Computed values

crystal; space group; system; method; remark; result
3R-GaSe; -; freestanding sheet, 3 layers; rev-vdW-DF2; -; energy of cleavage 0.26 J m⁻²
Zn2PI; R3m; -; PBE+D3(BJ); -; "harmonic average of the effective mass of holes over crystal directions 0.232 m0; arithmetic mean of the Voigt and Reuss shear moduli 12.67 GPa; Young's modulus (Voigt–Reuss–Hill average) 33.94 GPa; elastic stiffness constant C11 96.86 GPa; elastic stiffness constant C12 37.97 GPa"
PdPtGe; P1; -; GGA-PBE; -; D(E) averaged from about 0.4 eV below to about 0.4 eV above EF 0.236 states/eV per atom
GeSi2; C2/m; neutral Ge-site vacancy (next to 3 Ge and 1 Si), 72-atom cell, Ge-rich; MACE-MPA-0 (machine-learned potential); -; E_f 2.15 eV
SiGeN2O; P2_1; -; r²SCAN; -; enthalpy of formation -1.24 eV per atom
TiRuTe (110) surface; F-43m; 6.4 Å film; GGA-PBEsol; -; electron affinity χ 3.95 eV
KBiO3; R-3; -; GGA-PBEsol; -; effective mass of electrons 0.48 m0
Hf3NbN4 (100) surface; C2/m; 15.5 Å film; GGA-PBE; -; "average nearest-neighbor distance 2.184 Å; slab thickness d between the centres of the outermost atoms 15.04 Å; shortest nearest-neighbor distance 1.986 Å"
GaAl2InO6; R3; neutral Ga on the In site, 40-atom cell; r²SCAN; -; "average nearest-neighbor outward relaxation at the defect site -0.110 Å; maximum change in position of a host atom 0.158 Å"
Al2PSb; P-4m2; neutral P vacancy, 32-atom cell; LAK; doubtful: the moment doesn't fit the electron count, so bands are partly filled on this k-mesh; "computed max. energy gap near EF 0.476 eV; computed energy separation between the highest filled and lowest empty states 0.000 eV"
Hf2Ta3C5 (010) surface; Immm; 9.0 Å film; GGA-PBEsol; -; surface energy γ 1.76 J m⁻²
In3GaSe3S; P3m1; neutral S-site vacancy, 32-atom cell, from the pure elements; PET-OMat-S (machine-learned potential); doubtful: it includes the strain energy of another functional's geometry; E_f 2.14 eV
MnCo2 (0001) surface; P-3m1; 17.6 Å film; LDA; doubtful; computed VBM–CBM gap 0.00 eV
ordered TaAs0.5P0.5 (11-20) surface; P-6m2; 8.3 Å film; AM05; -; WF 4.09 eV
Hf3Zr3SiC2N3 (010) surface; Cm; 5.0 Å film; r²SCAN; doubtful: it includes the strain energy of another functional's geometry; surface energy γ 3.29 J m⁻²
Ca2MgPtPd (100) surface; Imm2; 8.7 Å film; GGA-PBE; -; surface energy γ 0.90 J m⁻²
WTiO4; P2/c; -; MACE-MPA-0 (machine-learned potential); doubtful: it relaxed to a cell whose proportions differ from the given one's by over 8%; compression modulus 199 GPa
B2 CoAl (110) surface; -; 8.0 Å film; r²SCAN; -; WF 4.93 eV
ordered Mg0.5Zn0.5F2; I4_1md; -; GGA-PBEsol; -; enthalpy of formation -2.93 eV per atom
Li2HfO3 (010) surface; C2/c; 4.5 Å film; GGA-PBE; doubtful: it includes the strain energy of another functional's geometry; surface energy γ 2.79 J m⁻²
PbCdSeTe; R3m; -; revTPSS; -; computed VBM–CBM gap 0.28 eV
MnCdV2O7; C2; -; HSE; "not the ground state; doubtful: it includes the strain energy of another functional's geometry"; Mn2V2O7–Cd2V2O7 mixing energy (C2/m endmembers as reference) 16.47 meV/atom
Ga3TeSe2; -; sheet; GGA-PBE; -; enthalpy of formation -0.50 eV per atom
TaMo2ReS8; Pmm2; N on the S site (next to 1 Mo and 2 Ta), 1 in 16; rev-vdW-DF2; -; D(E) averaged from about 0.4 eV below to about 0.4 eV above EF 0.421 states/eV per atom